First-principles data

MgHf$_{2}$C in R3m, (11$\bar{2}$0)-oriented surface, 6.5 Å thick layer | PET-MAD-S 1.6 (machine-learned potential) | surface energy per unit area 2.13 J/m2